Formula & Symmetry & Case & Theory & Result \\
\hline
SnTa2CGe2 & I-4m2 & - & PET-OMat-S (machine-learned potential) & V/N 21.9 Å³ per atom \\
HfNi$_2$Si$_4$Ti & Pm & -1% [100] uniaxial strain & MACE-MPA-0 (machine-learned potential) & V/N 14.2 Å³ per atom \\
YAg & Pm-3m & - & DFT-LDA & N(E) within ~0.2 eV of E$_F$ 0.659 states/eV per atom; mean Fermi speed 5.403 10⁵ m/s \\
AsLiMg & Pnma & - & PBE+D3(BJ) & V/N 19.2 Å³ per atom \\